{"compound": "amorphous form of InGaZnO4", "system": "In atom (with a share of the trapped electrons; neighbours O at 2.13, 2.19, 2.20 and 2.51 Å; nearest metal Zn at 2.75 Å; 3.85 Å from the defect) at an O vacancy holding one H (charge -1; as H on metal; the missing O was bonded to 1 Ga and 2 Zn; nearest metals Ga at 1.7 Å, Zn at 1.9 Å, Zn at 2.1 Å, Ga at 3.2 Å and Ga at 3.6 Å)", "method": "LAK on r2SCAN geometries", "remark": "such values missed their lab check, which had only other elements; a learned potential made the glass; it may ionize in a larger cell; metals trap two of the electrons, and in HSE06 such forms are almost never as stable as charge +1", "quadrupole coupling C_Q of ¹¹⁵In [MHz]": -300, "field-gradient asymmetry η": 0.40}